Calculated properties

At the DFT (PBEsol) level, ordered KTa0.5Nb0.5O3 in Pm, monoclinic shows a formation enthalpy of -2.7 eV atom⁻¹.

At the DFT (PBEsol) level, ScCu3In2O6 in C2/m, monoclinic shows a formation enthalpy of -1.6 eV atom⁻¹.

According to DFT (PBE), Mn3Co6Zn2Sb in P-3m1 has a formation enthalpy of 0.0 eV atom⁻¹.

At the DFT (PBE) level, WNbO4 in Cmmm, orthorhombic shows a formation enthalpy of -2.2 eV atom⁻¹.